First-principles data

PBEsol on r2SCAN geometries run on Si(100)-(2×1), with one H on each dimer atom, after adding 5.1 HF per nm², one impact of a neutral 25 eV Ar atom, incident along the normal, aimed at a point 0.1 Å from the highest Si atom, on a line that passes 1.17 Å from H 1.0 Å above the top and 1.29 Å from H 0.5 Å above the top, slab at 0 K (remark: not checked against measurements; a longer run might end differently; one trajectory, not a mean) finished: energy of the relaxed post-impact slab and all outgoing species at rest, relative to the initial slab plus the isolated projectile = 2.61 eV